Computed values

CdZnO2 (space group P3m1), Fe substituting for Zn (site 2 of 3), 1 in 9 by PBE (remark: doubtful: the moment doesn't fit the electron count, so bands are partly filled on this k-mesh) => cell spin magnetic moment 4.875 μ_B, maximum atom-resolved spin moment 3.519 μ_B
ScGaAl2N4 (space group #6), Mg(Sc), (010) biaxial strain ε = +3% (a {11-20} plane of the underlying hexagonal structure), substituted fraction 1/4 by r²SCAN => cell spin magnetic moment 1 μ_B, maximum atom-resolved spin moment 0.315 μ_B
MoTe2, Sb substituting for Te in a sheet, 7.14% Sb by PBE (remark: doubtful: the moment doesn't fit the electron count, so bands are partly filled on this k-mesh) => cell spin magnetic moment 0.551 μ_B, maximum atom-resolved spin moment 0.058 μ_B
ordered Mg0.5Zn0.5Se (space group #156), neutral V(Zn) (site 1 of 3), 36 atoms per supercell by PBEsol (remark: doubtful: the moment doesn't fit the electron count, so bands are partly filled on this k-mesh) => cell spin magnetic moment 0.626 μ_B, maximum atom-resolved spin moment 0.079 μ_B
reidite (ZrSiO4), N(O), N doping level: 12.5% by PBEsol => cell spin magnetic moment 1 μ_B, maximum atom-resolved spin moment 0.488 μ_B
ordered W0.5Mo0.5S2 (space group #187), neutral V(Mo), 24 atoms per supercell by PBE+rVV10L (remark: doubtful: the moment doesn't fit the electron count, so bands are partly filled on this k-mesh) => cell spin magnetic moment 1.811 μ_B, maximum atom-resolved spin moment 0.257 μ_B
RbAuSe (space group #63), neutral Au(Se), (100)-oriented, in-plane biaxial strain of +1.6%, supercell size 24 atoms by PBE+D3(BJ) (remark: doubtful) => cell spin magnetic moment 1 μ_B
YSc3Al2N6 (space group #156), neutral V(Sc) (site 2 of 3), 48 atoms per supercell by r²SCAN (remark: doubtful: the moment doesn't fit the electron count, so bands are partly filled on this k-mesh) => cell spin magnetic moment 1.871 μ_B, maximum atom-resolved spin moment 0.193 μ_B